Simulation summary

* LaAuZn2Si in Imm2, (010) surface, 12.7 Å film: r2SCAN meta-GGA mean NN distance 2.618 angstrom, separation of the film's two opposite outermost atomic planes 11.13 angstrom, minimum distance between any two atoms 2.407 angstrom
* RbLiTe in P4/nmm: r2SCAN meta-GGA (remark: doubtful) directionally averaged hole effective mass (harmonic mean) 0.837 m0
* Ge₅Si₉C₂ in Pm, neutral Si vacancy (site 8 of 9), 32-atom cell, chemical potentials of the pure elements: r2SCAN meta-GGA formation enthalpy 1.46 eV
* SnS₂ in I-42d, Sb replacing Sn, 1 out of 10: LAK (remark: doubtful: it includes the strain energy of another functional's geometry) ΔE_sub 1.69 eV
* CsTeSe₃(0 0 1) surface in P2₁/c, d_slab = 6.5 Å: r2SCAN meta-GGA ionization potential 3.86 eV
* W2Mo3AlN6 in P3m1, neutral W vacancy (site 1 of 2), 48-atom cell, from the pure elements: PET-MAD-S 1.6 (machine-learned potential) formation enthalpy 0.29 eV
* Nb₃B₄(0 1 0) surface in Immm, d_slab = 8.2 Å: r2SCAN meta-GGA mean NN distance 2.040 angstrom, separation of the film's two opposite outermost atomic planes 6.605 angstrom, minimum distance between any two atoms 1.763 angstrom
* Sr5TaSb3O15 in P3m1: HSE06 hybrid DFT E_f -2.40 eV/atom
* ZrPdSi in Pnma, Mn replacing Pd, 1 out of 8: r2SCAN meta-GGA ΔE_sub 0.96 eV
* HfNbWC₃ in P3m1: vdW-DF2 (remark: doubtful: it includes the strain energy of another functional's geometry) E_f -0.43 eV/atom
* Ruddlesden–Popper Sr₄Cr₃O₁₀: r2SCAN meta-GGA (remark: not the ground state) largest single-site spin moment (m_max) 1.816 μ_B
* Ta₅WAl₂C₄ in P-3m1, neutral W vacancy, 48-atom cell, chemical potentials of the pure elements: GGA-PBEsol formation enthalpy 1.43 eV
* SrMgPt2Sn in I-4m2, (100) surface, 8.7 Å film: r2SCAN meta-GGA mean NN distance 2.745 angstrom, separation of the film's two opposite outermost atomic planes 6.645 angstrom, minimum distance between any two atoms 2.585 angstrom
* Ba3CoC4 in P-1: GGA-PBEsol cell length a 4.002 angstrom, cell parameter along the b axis 4.767 angstrom, cell length c 8.699 angstrom, theoretical density 5.401 g cm⁻³, mean NN distance 1.954 angstrom, average distance d_avg from Co to the 2 nearest atoms 1.813 angstrom
* Hf₂TiS₂Se₄ in C2/m, 2D form, 1L: HSE06+D3 electron affinity (EA) 5.10 eV
* Sb₂Ge₂O₇ in C2/m: SG4 m_e* 0.43 m0